Simulation summary

Compound; Space group; System; Theory; Formation energy [eV]
Pd2OCl2; I41/amd; neutral Cl vacancy, 30-atom cell, from the pure elements; r2SCAN meta-GGA; 2.63